Computed values

formula  space group  case  theory  remark  surface formation energy [J/m2]
CuCo  No. 12  (100) surface plane, 10.1 Å thick layer  vdW-DF-cx  doubtful: it includes the strain energy of another functional's geometry  2.44
TiLaLiO₄  No. 129  (100) surface plane, 3.8 Å thick layer  PBEsol+U  doubtful: it includes the strain energy of another functional's geometry  0.93